Crystal  Space group  Case  Method  Result
tetragonal TbIrSi$_3$  I4mm, no. 107  (001) surface, top layer Ir, then 2 Si  r2SCAN  work function 4.6 eV
Co5GaAl2B2  P4/mbm  neutral B vacancy, B-rich  r2SCAN  unrelaxed formation energy 1.63 eV; change of net moment 0.1 μB